Computed values

## BaPbTa15O32 [R3]
PBEsol results
remark: doubtful: the cell and its end members may not have kept one structure
E_mix (ref. Ba2Ta15O32 and Pb2Ta15O32, both R-3): 1.055 meV per atom